DFT results

- antiperovskite Sc3InC (space group Pm-3m): r²SCAN atomic volume 18.8 Å³/atom